At the r2SCAN+U+rVV10 level, K3Ti2Br9 (P2_1, no. 4) shows an electron density of states mass of 9.5 m_e, an effective density of conduction states at 300 K of 7.4e+20 per cm³, a distance to the next conduction band of its spin of 0.01 eV, a hole mass of 16 m_e, a hole density of states mass of 10 m_e and an effective density of valence states at 300 K of 8e+20 per cm³.

At the r2SCAN+rVV10 level, CsAmPS4 (P2_1/m, no. 11) shows an electron density of states mass of 0.49 m_e, an effective density of conduction states at 300 K of 8.7e+18 per cm³, a distance to the next conduction band of its spin of 0.37 eV, a distance to the conduction bottom of the other spin of 0.03 eV, a hole mass of 5.3 m_e and a hole density of states mass of 5.8 m_e.

At the r2SCAN level, dysprosium gallium garnet (Dy3Ga5O12) shows an electron density of states mass of 0.33 m_e, an effective density of conduction states at 300 K of 4.8e+18 per cm³, a distance to the next conduction band of 1.19 eV, a hole mass of 5.5 m_e, a hole density of states mass of 11 m_e and an effective density of valence states at 300 K of 9.5e+20 per cm³.

According to r2SCAN+rVV10, CsTl2HCl4 (Fmm2) has an electron density of states mass of 0.96 m_e, an effective density of conduction states at 300 K of 2.4e+19 per cm³, a distance to the next conduction band of 0.83 eV, a hole mass of 0.57 m_e, a hole density of states mass of 0.74 m_e and an effective density of valence states at 300 K of 1.6e+19 per cm³.

According to r2SCAN, K2Li2TiS4 (P42/mcm) has an electron density of states mass of 4.3 m_e, an effective density of conduction states at 300 K of 2.2e+20 per cm³, a distance to the next conduction band of 0.00 eV, a hole mass of 1.3 m_e, a hole density of states mass of 2.1 m_e and an effective density of valence states at 300 K of 7.7e+19 per cm³.

According to r2SCAN+rVV10, C7H7IN2O3 (P-1, no. 2) has an electron density of states mass of 6.1 m_e, an effective density of conduction states at 300 K of 3.7e+20 per cm³, a distance to the next conduction band of 0.11 eV, a hole mass of 3.7 m_e, a hole density of states mass of 5.6 m_e and an effective density of valence states at 300 K of 3.3e+20 per cm³.

At the r2SCAN level, CuInF5 (C2/c, no. 15) shows an electron density of states mass of 9.6 m_e, an effective density of conduction states at 300 K of 7.5e+20 per cm³, a distance to the next conduction band of its spin of 0.00 eV, a hole mass of 5.2 m_e, a hole density of states mass of 13 m_e and an effective density of valence states at 300 K of 1.2e+21 per cm³.

According to r2SCAN+rVV10, Fr2AgAmCl6 (Fm-3m, no. 225) has an electron density of states mass of 5.7 m_e, an effective density of conduction states at 300 K of 3.4e+20 per cm³, a distance to the next conduction band of its spin of 0.01 eV, a hole mass of 3.2 m_e, a hole density of states mass of 4.0 m_e and an effective density of valence states at 300 K of 2e+20 per cm³.

According to r2SCAN+rVV10, MgGa2Br8 (C2/m, no. 12) has an electron density of states mass of 0.51 m_e, an effective density of conduction states at 300 K of 9.2e+18 per cm³, a distance to the next conduction band of 0.59 eV, a hole mass of 2.5 m_e, a hole density of states mass of 4.5 m_e and an effective density of valence states at 300 K of 2.4e+20 per cm³.

At the r2SCAN level, CsRbHfF6 (P-31c) shows an electron density of states mass of 0.58 m_e, an effective density of conduction states at 300 K of 1.1e+19 per cm³, a distance to the next conduction band of 1.04 eV, a hole mass of 22 m_e, a hole density of states mass of 23 m_e and an effective density of valence states at 300 K of 2.7e+21 per cm³.

According to r2SCAN+rVV10, CsNa2SbCl6 (R3) has an electron density of states mass of 2.3 m_e, an effective density of conduction states at 300 K of 8.9e+19 per cm³, a distance to the next conduction band of 0.16 eV, a hole mass of 18 m_e, a hole density of states mass of 20 m_e and an effective density of valence states at 300 K of 2.2e+21 per cm³.

At the r2SCAN level, InGaN2 (Pmc2_1, no. 26) shows an electron density of states mass of 0.10 m_e, an effective density of conduction states at 300 K of 8.2e+17 per cm³, a distance to the next conduction band of 2.77 eV, a hole mass of 0.85 m_e, a hole density of states mass of 1.2 m_e and an effective density of valence states at 300 K of 3.4e+19 per cm³.

At the r2SCAN+rVV10 level, CsRb2TlCl4 (P2/m) shows an electron density of states mass of 0.76 m_e, an effective density of conduction states at 300 K of 1.7e+19 per cm³, a distance to the next conduction band of 0.73 eV, a hole mass of 5.2 m_e, a hole density of states mass of 8.4 m_e and an effective density of valence states at 300 K of 6.1e+20 per cm³.

At the r2SCAN+rVV10 level, C16H15N3O (P-1, no. 2) shows an electron density of states mass of 5.7 m_e, an effective density of conduction states at 300 K of 3.4e+20 per cm³, a distance to the next conduction band of 0.09 eV, a hole mass of 24 m_e, a hole density of states mass of 11 m_e and an effective density of valence states at 300 K of 8.7e+20 per cm³.

According to r2SCAN+rVV10, K2SrCuCl5 (Cmc2_1, no. 36) has an electron density of states mass of 0.45 m_e, an effective density of conduction states at 300 K of 7.7e+18 per cm³, a distance to the next conduction band of 0.44 eV, a hole mass of 3.7 m_e, a hole density of states mass of 5.2 m_e and an effective density of valence states at 300 K of 2.9e+20 per cm³.

According to r2SCAN+rVV10, CaSb3O4Br3 (I4mm, no. 107) has an electron density of states mass of 0.50 m_e, an effective density of conduction states at 300 K of 8.8e+18 per cm³, a distance to the next conduction band of 0.36 eV, a hole mass of 1.7 m_e, a hole density of states mass of 3.6 m_e and an effective density of valence states at 300 K of 1.7e+20 per cm³.